DFT results

Task: estimate the r2SCAN+SOC result for the (110) cubic IrMoZrHf surface (F-43m) (6.9 Å thick film).
Answer: work function Φ 4.37 eV

Task: estimate the HSE12s result for a (001)-oriented slab of Nb2HfGe (approximately 8 Å thick, indexed in the ordered unit cell, with V on the outermost Nb sites).
Answer: work function Φ 4.06 eV

Task: estimate the DFT (LDA) result for the (11-20) trigonal InAg4Au surface (P3m1) (7.4 Å thick film).
Answer: work function Φ 4.48 eV

Task: estimate the DFT-r2SCAN result for the (110) tetragonal CoCrV2 surface (P4/mmm) (8.1 Å thick film) (remark: doubtful).
Answer: work function Φ 4.71 eV

Task: estimate the DFT-PBEsol result for the (110) tetragonal Ir5Ta4Hf surface (P4/mmm) (6.1 Å thick film).
Answer: work function Φ 4.60 eV

Q: What does DFT-PBEsol give for the (110) tetragonal CdCoMnSi surface (P4mm) (5.8 Å thick film)?
A: The work function Φ is 4.55 eV.

Q: What does DFT-r2SCAN give for the (110) cubic ZnCo2Si surface (Fm-3m) (3.9 Å thick film)?
A: The work function Φ is 4.80 eV.

Q: What does DFT (LDA) give for the (10-11) trigonal ZnPd6La2 surface (P-3m1) (7.6 Å thick film)?
A: The work function Φ is 3.26 eV.

Task: estimate the vdW-DF2 result for the (001) orthorhombic W6Ta5Ti surface (Immm) (20.3 Å thick film).
Answer: work function Φ 4.45 eV

Q: What does DFT-PBEsol give for the (11-20) trigonal Al2C surface (P-3m1) (4.6 Å thick film)?
A: The work function Φ is 4.88 eV.

Q: What does WC give for the (110) tetragonal AlZn4Au5 surface (P4/mmm) (8.9 Å thick film)?
A: The work function Φ is 4.54 eV.

Q: What does MS-PBEl give for the (111) surface of UAl3 (Pm-3m) (12.2 Å film) (remark: not the ground state; doubtful)?
A: The work function Φ is 3.50 eV.